{"formula": "tetragonal AsNO", "sg": "P4̄", "case": "in the unit cell of PNO", "xc": "HSE06", "calculated VBM–CBM gap [eV]": 3.44}